Computed values

rhombohedral NaAl2BiO6 (R3)
functional: DFT (PBEsol)
wavenumber of the lowest-lying optical phonon at the Brillouin zone centre (negative if imaginary): 166.6 1/cm

rhombohedral CaMgBiCl (R-3m)
functional: HSE06+D3
wavenumber of the lowest-lying optical phonon at the Brillouin zone centre (negative if imaginary): 49.31 1/cm

tetragonal Pd2PtSn (P4/mmm)
functional: DFT (PBEsol)
wavenumber of the lowest-lying optical phonon at the Brillouin zone centre (negative if imaginary): 101.4 1/cm

ZnIr2Te4 (Fd-3m)
functional: PET-OMAD-S (machine-learned potential)
wavenumber of the lowest-lying optical phonon at the Brillouin zone centre (negative if imaginary): 59.66 1/cm
Tr(κ_L)/3 at 300 K: 7.699 W/m·K
direction-averaged lattice contribution to the thermal conductivity at 300 K with every element isotopically pure: 7.789 W/m·K

PbCdBr2I2 (C2/m), +3.38% shear strain between [010] and [001]
functional: rVV10
wavenumber of the lowest-lying optical phonon at the Brillouin zone centre (negative if imaginary): 29.26 1/cm

rhombohedral FeAlH6 (R-3)
functional: HSE03
wavenumber of the lowest-lying optical phonon at the Brillouin zone centre (negative if imaginary): 220.5 1/cm

monoclinic Ti4Co7Ni (P2/m), at 20 GPa
functional: CHGNet 0.3.0 (machine-learned potential)
wavenumber of the lowest-lying optical phonon at the Brillouin zone centre (negative if imaginary): -128.6 1/cm

tetragonal lithium zinc phosphate (I-4)
functional: DFT (PBEsol)
wavenumber of the lowest-lying optical phonon at the Brillouin zone centre (negative if imaginary): 166.2 1/cm